Simulation summary

An In atom (bonded to 6 O; 3.36 Å from the defect) at an O vacancy (charge +2; the missing O was bonded to 3 In and 1 Ga; nearest metals In at 2.3 Å, In at 2.3 Å, Ga at 2.5 Å, In at 2.6 Å and In at 3.4 Å) in a-In–Ga–Zn–O with cation ratio In:Ga:Zn = 5:1:3 was studied in r2SCAN (remark: such values missed their lab check, which had only other elements; a learned potential made the glass), where its quadrupole coupling constant C_Q of ¹¹⁵In equals 250 MHz and its quadrupolar asymmetry parameter η<sub>Q</sub> equals 0.62.
Within HSE06 on r²SCAN geometries, an In atom (with a share of the trapped electrons; neighbours O at 2.16, 2.26, 2.29 and 2.44 Å; nearest metal Ga at 2.71 Å; 1.89 Å from the defect) at an O vacancy (charge 0; the missing O was bonded to 1 In and 2 Ga; nearest metals Ga at 1.5 Å, In at 1.9 Å, Ga at 2.4 Å, Ga at 2.7 Å and Ga at 3.5 Å) in amorphous indium-gallium oxide (3:1 In:Ga) (remark: such values missed their lab check, which had only other elements; a learned potential made the glass) is found to have a quadrupole coupling constant C_Q of ¹¹⁵In of -257 MHz and a quadrupolar asymmetry parameter η<sub>Q</sub> of 0.83.
An In atom (bonded to 6 O at 2.10 to 2.30 Å) in amorphous In-Ga-Zn oxide (In:Ga:Zn = 5:1:6) (defect-free, quenched sample 3) was studied in r²SCAN with semicore states (remark: such values missed their lab check, which had only other elements; a learned potential made the glass), where its quadrupole coupling constant C_Q of ¹¹⁵In equals -100 MHz.
Within HSE06 on r²SCAN geometries, an In atom (bonded to 5 O; 3.81 Å from the defect) at an O vacancy (charge 0; the missing O was bonded to 1 In, 1 Ga and 1 Zn; nearest metals Ga at 1.4 Å, In at 1.8 Å, Zn at 2.4 Å, Zn at 3.2 Å and Zn at 3.3 Å) in a-In–Ga–Zn–O with cation ratio In:Ga:Zn = 1:1:2 (remark: such values missed their lab check, which had only other elements; a learned potential made the glass) is found to have a quadrupole coupling constant C_Q of ¹¹⁵In of 222 MHz.
Within LAK on r²SCAN geometries, an In atom (bonded to 5 O and 1 H; to 6 O without the defect; 2.12 Å from the defect) at an O vacancy holding two H (charge +2; as one H on metal and a hydroxyl; the missing O was bonded to 2 In, 1 Ga and 1 Zn; nearest metals Ga at 1.9 Å, In at 2.2 Å, In at 2.6 Å, Zn at 2.6 Å and Zn at 3.5 Å) in low-density non-crystalline InGaZnO<sub>4</sub> (mass density 4.75 g/cm³) (remark: such values missed their lab check, which had only other elements; a learned potential made the glass) is found to have a quadrupole coupling constant C_Q of ¹¹⁵In of 331 MHz.
Within HSE06 on r²SCAN geometries, an In atom (bonded to 6 O; 3.58 Å from the defect) at interstitial H (charge -1; as H on metal; nearest metals In at 1.8 Å, Zn at 2.3 Å, Zn at 2.6 Å, Zn at 2.7 Å and In at 3.2 Å) in amorphous indium-zinc oxide (1:1 In:Zn) (remark: such values missed their lab check, which had only other elements; a learned potential made the glass; usually not the lowest form at this charge) is found to have a quadrupole coupling constant C_Q of ¹¹⁵In of 126 MHz.
An In atom (bonded to 4 O; to 5 O without the defect; 3.42 Å from the defect) at interstitial H (charge +1; as a hydroxyl; nearest metals Ga at 2.3 Å, Ga at 2.5 Å, In at 2.7 Å, In at 3.1 Å and In at 3.3 Å) in amorphous In-Ga oxide (In:Ga = 2:1) was studied in r2SCAN (remark: such values missed their lab check, which had only other elements; a learned potential made the glass; includes a lasting rearrangement of the glass), where its quadrupole coupling constant C_Q of ¹¹⁵In equals 295 MHz and its quadrupolar asymmetry parameter η<sub>Q</sub> equals 0.81.
Within HSE06 on r²SCAN geometries, an In atom (bonded to 6 O; 3.04 Å from the defect) at interstitial H (charge -1; as H on metal; nearest metals Zn at 1.6 Å, Ga at 2.2 Å, Zn at 2.7 Å, Ga at 2.9 Å and In at 3.0 Å) in a-In–Ga–Zn–O with cation ratio In:Ga:Zn = 1:3:2 (remark: such values missed their lab check, which had only other elements; a learned potential made the glass; usually not the lowest form at this charge) is found to have a quadrupole coupling constant C_Q of ¹¹⁵In of 197 MHz.
Within LAK on r²SCAN geometries, an In atom (neighbours O at 2.12, 2.14, 2.21, 2.28 and 2.37 Å; H at 1.82 Å; nearest metal Zn at 3.06 Å; 1.82 Å from the defect) at interstitial H (charge -1; as H on metal; nearest metals In at 1.8 Å, In at 2.0 Å, Ga at 2.1 Å, In at 2.6 Å and In at 3.5 Å) in a-In–Ga–Zn–O with cation ratio In:Ga:Zn = 4:2:3 (remark: such values missed their lab check, which had only other elements; a learned potential made the glass; usually not the lowest form at this charge) is found to have a quadrupole coupling constant C_Q of ¹¹⁵In of -176 MHz and a quadrupolar asymmetry parameter η<sub>Q</sub> of 0.87.
Within LAK on r²SCAN geometries, an In atom (bonded to 4 O; to 6 O without the defect; 3.62 Å from the defect) at interstitial H (charge -1; as a hydroxyl; nearest metals Ga at 2.4 Å, In at 2.6 Å, In at 2.7 Å, Ga at 2.8 Å and Ga at 2.9 Å) in amorphous indium-gallium oxide (1:1 In:Ga) (remark: such values missed their lab check, which had only other elements; a learned potential made the glass; the structure isn't a minimum in HSE06; metals trap two of the electrons, and in HSE06 such forms are almost never as stable as charge +1; includes a lasting rearrangement of the glass) is found to have a quadrupole coupling constant C_Q of ¹¹⁵In of -227 MHz.
Within HSE06 on r²SCAN geometries, an In atom (bonded to 6 O; 3.51 Å from the defect) at an O vacancy holding two H (charge 0; as two H on metals; the missing O was bonded to 4 In; nearest metals In at 2.0 Å, In at 2.1 Å, In at 2.9 Å, In at 3.2 Å and In at 3.6 Å) in non-crystalline In<sub>2</sub>O<sub>3</sub> (remark: such values missed their lab check, which had only other elements; a learned potential made the glass; the structure isn't a minimum in HSE06) is found to have a quadrupole coupling constant C_Q of ¹¹⁵In of -200 MHz.
Within HSE06 on r²SCAN geometries, an In atom (bonded to 5 O and 1 H; to 5 O without the defect; 1.95 Å from the defect) at an O vacancy holding two H (charge 0; as two H on metals; the missing O was bonded to 3 In and 1 Zn; nearest metals In at 2.1 Å, In at 2.2 Å, Zn at 2.3 Å, In at 3.1 Å and In at 3.2 Å) in a-In–Ga–Zn–O with cation ratio In:Ga:Zn = 10:1:1 (remark: such values missed their lab check, which had only other elements; a learned potential made the glass) is found to have a quadrupole coupling constant C_Q of ¹¹⁵In of -193 MHz.
Within HSE06 on r²SCAN geometries, an In atom (bonded to 5 O at 2.01 to 2.26 Å) in amorphous indium-gallium oxide (1:2 In:Ga) (quenched structure 2, no defects) (remark: such values missed their lab check, which had only other elements; a learned potential made the glass) is found to have a quadrupole coupling constant C_Q of ¹¹⁵In of -434 MHz.
Within HSE06 on r²SCAN geometries, an In atom (bonded to 6 O at 2.08 to 2.56 Å) in amorphous indium-zinc oxide (2:1 In:Zn) (quenched structure 1, no defects) (remark: such values missed their lab check, which had only other elements; a learned potential made the glass; the sign means little, as η is near 1) is found to have a quadrupole coupling constant C_Q of ¹¹⁵In of 221 MHz.
An In atom (bonded to 6 O at 2.10 to 2.31 Å) in a-In–Ga–Zn–O with cation ratio In:Ga:Zn = 3:1:2 (quenched structure 5, no defects) was studied in r²SCAN with semicore states (remark: such values missed their lab check, which had only other elements; a learned potential made the glass), where its quadrupole coupling constant C_Q of ¹¹⁵In equals 233 MHz.
Within HSE06 on r²SCAN geometries, an In atom (bonded to 6 O at 2.10 to 2.27 Å) in a-In–Ga–Zn–O with cation ratio In:Ga:Zn = 2:2:1 (quenched structure 7, no defects) (remark: such values missed their lab check, which had only other elements; a learned potential made the glass) is found to have a quadrupole coupling constant C_Q of ¹¹⁵In of -210 MHz.
An In atom (bonded to 5 O at 2.04 to 2.40 Å) in a-In–Ga–Zn–O with cation ratio In:Ga:Zn = 2:1:2 (quenched structure 4, no defects) was studied in r²SCAN with semicore states (remark: such values missed their lab check, which had only other elements; a learned potential made the glass), where its quadrupole coupling constant C_Q of ¹¹⁵In equals 275 MHz.
Within HSE06 on r²SCAN geometries, an In atom (bonded to 6 O; 3.50 Å from the defect) at interstitial H (charge -1; as H on metal; nearest metals Zn at 1.7 Å, In at 1.8 Å, Zn at 2.6 Å, Ga at 3.2 Å and Zn at 3.2 Å) in a-In–Ga–Zn–O with cation ratio In:Ga:Zn = 1:1:4 (remark: such values missed their lab check, which had only other elements; a learned potential made the glass; usually not the lowest form at this charge) is found to have a quadrupole coupling constant C_Q of ¹¹⁵In of -365 MHz.
An In atom (bonded to 5 O at 2.09 to 2.21 Å) in a-In–Ga–Zn–O with cation ratio In:Ga:Zn = 3:1:1 (quenched structure 4, no defects) was studied in r²SCAN with semicore states (remark: such values missed their lab check, which had only other elements; a learned potential made the glass), where its quadrupole coupling constant C_Q of ¹¹⁵In equals 259 MHz.
An In atom (bonded to 6 O; 3.72 Å from the defect) at an O vacancy holding one H (charge +1; as H on metal; the missing O was bonded to 4 Zn; nearest metals Zn at 1.8 Å, Zn at 1.8 Å, Zn at 2.4 Å, Zn at 2.9 Å and Zn at 3.1 Å) in amorphous indium-zinc oxide (1:5 In:Zn) was studied in LAK on r²SCAN geometries (remark: such values missed their lab check, which had only other elements; a learned potential made the glass), where its quadrupole coupling constant C_Q of ¹¹⁵In equals 186 MHz.
An In atom (neighbours O at 2.05, 2.15, 2.17 and 2.30 Å; H at 1.86 Å; nearest metal Zn at 3.42 Å; 1.86 Å from the defect) at an O vacancy holding one H (charge +1; as H on metal; the missing O was bonded to 2 In and 1 Ga; nearest metals In at 2.0 Å, In at 2.2 Å, Ga at 2.9 Å, In at 3.3 Å and In at 3.9 Å) in a-In–Ga–Zn–O with cation ratio In:Ga:Zn = 4:1:1 was studied in HSE06 on r²SCAN geometries (remark: such values missed their lab check, which had only other elements; a learned potential made the glass; includes a lasting rearrangement of the glass), where its quadrupole coupling constant C_Q of ¹¹⁵In equals -263 MHz and its quadrupolar asymmetry parameter η<sub>Q</sub> equals 0.66.